Calculated properties

r²SCAN gives K3Ca3IO8 [R-3m] an electron density-of-states effective mass of 0.56 m_0, a CB effective density of states at room temperature of 1.1e+19 cm⁻³, a gap to the next-higher conduction band of 3.35 eV, a hole eff. mass of 2.4 m_0, a density of states effective mass of holes of 3.9 m_0 and a VB effective density of states at room temperature of 2e+20 cm⁻³.